Computed values

- 4H-carborundum, N_C–O_i center, 4H polytype, charge +1, Cs symmetry, local vibrational mode: the 2nd highest of 2, in a phonon gap: r2SCAN meta-GGA KE(defect N)/KE(mode) 0.39, mode kinetic energy fraction on the larger contributor of 2 nearby C atoms 0.15, normalised kinetic energy distribution (KED) weight of the C atom contributing less to the mode out of 2 nearby 0.10, higher of the kinetic energy distribution (KED) fractions for the 2 silicon atoms 1.82 Å from the defect's nitrogen 0.07, mode KE fraction on one Si at 1.82 Å from defect N (lower of 2 values) 0.07, vibration angle of the defect's N atom with respect to the c-axis 87 °
- monoclinic hafnium(IV) oxide, Va_O–H_i center, charge -1, at a 4-fold site of O, C1 symmetry, local vibrational mode: the 2nd highest of 3: r2SCAN meta-GGA KE(defect H)/KE(mode) 0.94, fraction of the mode's kinetic energy on one O atom 2.22 Å from the defect H atom 0.04
- diamond cubic elemental silicon (Fd-3m, no. 227), Sn_Si–N_i center, charge 0, Cs symmetry, local vibrational mode: the 2nd highest of 3: r2SCAN meta-GGA KE(defect N)/KE(mode) 0.73, kinetic energy distribution (KED) fraction for one silicon atom 1.73 Å from the defect's nitrogen 0.17, kinetic energy distribution (KED) fraction for one silicon atom 1.76 Å from the defect's nitrogen 0.08, vibration angle of the defect's N atom from a ⟨111⟩ direction 26 °
- wurtzite gallium mononitride, Sc_Ga–H_i center, charge +1, Cs symmetry, local vibrational mode: the 4th highest of 5, mostly of atoms other than the defect's H, in a phonon gap: r2SCAN meta-GGA fraction of the mode's kinetic energy on one N atom 1.02 Å from the defect H atom 0.62, squared amplitude of the normalized mass-weighted eigenvector on a Sc atom close to the defect 0.15, KE(defect H)/KE(mode) 0.04, squared amplitude of the normalized mass-weighted eigenvector on a N atom close to the defect 0.04
- α-quartz silicon(IV) oxide, Mg_Si–P_Si center, charge -1, C1 symmetry, local vibrational mode: the 2nd highest of 2, mainly a stretch of O-P, in a phonon gap: r2SCAN meta-GGA fraction of the mode's kinetic energy on an O atom 1.56 Å from the defect's P (larger fraction of 2 such atoms) 0.39, KE(defect P)/KE(mode) 0.14, mode kinetic energy fraction on O at 1.56 Å from the defect P atom (lower value of 2 such neighbors) 0.12, squared amplitude of the normalized mass-weighted eigenvector on an O atom close to the defect 0.07
- β-Si3N4 (P63/m), Ti on Si's site next to interstitial H, charge +1, C1 symmetry, local vibrational mode: the 2nd highest of 4, a bend or wag of H across its bond to N: r2SCAN meta-GGA KE(defect H)/KE(mode) 0.92, fraction of the mode's kinetic energy on one N atom 1.07 Å from the defect H atom 0.05, vibration angle of the defect's H atom with respect to the c-axis 90 °
- α-aluminum(III) oxide (R-3c, no. 167), C_Al–Ca_Al center, charge 0, C1 symmetry, local vibrational mode: the highest of 3, mainly a stretch of O-C: r2SCAN meta-GGA KE(defect C)/KE(mode) 0.71, fraction of the mode's kinetic energy on one O atom 1.25 Å from the defect C atom 0.25, fraction of the mode's kinetic energy on one O atom 1.29 Å from the defect C atom 0.02, vibration angle of the defect's C atom with respect to the c-axis 84 °